First-principles data

According to TASK, interstitial H near the interface of SiO2 on relaxed Si0.25Ge0.75(001) (0.4 Å into the Si0.25Ge0.75 from interface 1, 2 Si neighbours at charge +1, 1 Si at charge -1) (remark: one site in one model; its rebonding leaves an atom further out short of a bond; the same calculation in HSE06 missed its lab check) has an ε(+1/-1) − E_VBM, Si0.25Ge0.75 of 0.31 eV.